Simulation summary

monoclinic SrZrPb2O7 (#5) was studied in DFT (r2SCAN) (remark: without LO-TO splitting), where its top optical phonon equals 696 cm-1.

monoclinic Ti2TaW5 (#12) (+3% biaxial strain in the (001) plane) was studied in DFT (r2SCAN) (remark: without LO-TO splitting), where its top optical phonon equals 294 cm-1.

Within DFT (r2SCAN), Sr2ZnAsBi (P21/m) (remark: without LO-TO splitting) is found to have a top optical phonon of 264 cm-1.

orthorhombic ZrMoTe4 (#59) was studied in r2SCAN+rVV10 (remark: without LO-TO splitting), where its top optical phonon equals 243 cm-1.

monoclinic Zr10AgAu (#12) was studied in DFT (PBEsol) (remark: without LO-TO splitting), where its top optical phonon equals 191 cm-1.

rhombohedral Ba2BiI (#166) was studied in DFT (r2SCAN) (remark: without LO-TO splitting), where its top optical phonon equals 103 cm-1.

SrCaI2Br2 (P-1) was studied in DFT (r2SCAN) (remark: without LO-TO splitting), where its top optical phonon equals 177 cm-1.

Within SevenNet-l3i5 (machine-learned potential), orthorhombic VSi2 (#70) (remark: without LO-TO splitting) is found to have a top optical phonon of 446 cm-1.

tetragonal InZnGaAl2 (#107) was studied in DFT (PBEsol) (remark: without LO-TO splitting), where its top optical phonon equals 281 cm-1.

trigonal Na2TeI6 (#162) was studied in HSE06+D3 (remark: without LO-TO splitting), where its top optical phonon equals 179 cm-1.

trigonal RaMgPH (#156) (+0.5% biaxial strain in the (0001) plane) was studied in rVV10+SOC (remark: without LO-TO splitting), where its top optical phonon equals 1003 cm-1.

Within DFT (PBEsol), rhombohedral TaO (#166) (on the lattice of VO) (remark: without LO-TO splitting) is found to have a top optical phonon of 717 cm-1.

Within EAM (force field), monoclinic Ti2Ni3 (#12) (on the lattice of Ti2Pt3) (remark: without LO-TO splitting) is found to have a top optical phonon of 242 cm-1.

Within SevenNet-0 (machine-learned potential), corundum-type V2O3 (R-3c) (remark: without LO-TO splitting) is found to have a top optical phonon of 606 cm-1.

Within DFT-LDA, rhombohedral ordered Sr0.5Ca0.5Br (#166) (remark: without LO-TO splitting) is found to have a top optical phonon of 188 cm-1.

Within DFT-LDA, trigonal Sn2S2SeTe (#156) (on the lattice of Ti2S2SeTe) (remark: without LO-TO splitting) is found to have a top optical phonon of 359 cm-1.